First-principles data

[r²SCAN] Fe2 Mn5 S8 in P-42m: density ρ = 3.35 g/cm³, E_coh = 4.16 eV per atom
[PBE0] dipotassium magnesium dicarbonate in Cm: formation energy per atom = -1.92 eV per atom